First-principles data

Calculations on a neutral N atom on Ge's site in hydrogen-terminated Ge(001)-2×1 surface (1.28 nm² supercell) with rev-vdW-DF2//r2SCAN+rVV10 (remark: r2SCAN+rVV10 missed its lab check; includes a rearrangement of the surface; its electronic state is in doubt; may include the trapping of the dopant's carrier) yield a segregation energy to the 2nd atomic layer from the 9th (negative = energetically favored) of -0.53 eV.
Calculations on a neutral N atom on Si's site in clean Si(001)-2×1, strained by +1.5% in its plane (2.44 nm² cell) with rev-vdW-DF2//r2SCAN+rVV10 (remark: r2SCAN+rVV10 missed its lab check; includes a rearrangement of the surface; the dopant has lost some of that site's bonds) yield a segregation energy to the 2nd atomic layer from the 9th (negative = energetically favored) of -1.01 eV.